Within rev-vdW-DF2, SiH4 on Si/Mo(321) at an Si precoverage of 5.4 atoms/nm² (lateral cell area: 1.11 nm²) (remark: an adsorbed state may be short-lived; it may split as it lands) is found to have a q_Bader(ads) of -0.42 e, an adsorption-induced work function change of 0.04 eV and a highest adsorbate normal-mode frequency (harmonic approximation) of 2140 cm⁻¹.